Calculated properties

formula & symmetry & system & theory & longitudinal wave speed cL in a polycrystal [km/s] & isotropic aggregate VS [km/s] & Debye temperature ΘD from the average sound velocity [K] \\
\hline
Fe2InSi & P4/mmm, No. 123 & with the lattice vectors of Fe2AlSi & PBEsol & 7.636 & 3.995 & 602.6 \\